DFT results

The (010) surface plane of HfZr₂TiN₂ (No. 38) (15.4 Å film) was studied in GGA-PBE, where its work function equals 3.4 eV.
Within GGA-PBE, the (11-20) surface of AuCuSnBi (P3m1) (4.4 Å film) is found to have a work function of 4.3 eV.
A (0001) film of Al (about 12 Å thick, with Fe for the outermost Al) was studied in GGA-PBE, where its work function equals 4.8 eV.
The (001) surface plane of Ag (10.3 Å film) was studied in GGA-PBE, where its work function equals 4.2 eV. Experimentally, it has a work function of 4.64 eV (fcc, single crystal, (001) face).
The (010) surface plane of WMo (No. 65) (4.4 Å film) was studied in rev-vdW-DF2, where its work function equals 4.7 eV.
The (112̄0) surface plane of CuPt-ordered Ga₂AsSb (No. 160) (6.3 Å film) was studied in LDA, where its work function equals 5.0 eV.
Within r²SCAN, the (100) surface of HfSiTe (P4/nmm) (9.1 Å film) is found to have a work function of 4.3 eV.
The (0001) surface of hcp Mg (P63/mmc) (15.4 Å film) was studied in LDA, where its work function equals 3.8 eV. Experiment gives it a work function of 3.86 eV (hcp, (0001) face).